Computed values

SrPd2Ge in No. 166 | DFT (r2SCAN) | hyperbolic window width 0.82 eV | interband ε2 averaged over 800–2500 nm 3.4